Simulation summary

Q: What does r²SCAN give for monoclinic La₂O₅Se (Pc)?
A: The electron effective mass is 3.90 m_e.

Q: What does r²SCAN give for NaInHfF6 (P-31c)?
A: The electron effective mass is 0.76 m_e.

Task: estimate the r²SCAN result for orthorhombic BaGeSr (Pnma).
Answer: electron effective mass 0.19 m_e

Task: estimate the r2SCAN+rVV10 result for tetragonal (NH₄)₂CuBr₄·2H₂O (P4₂/mnm).
Answer: electron effective mass 34.00 m_e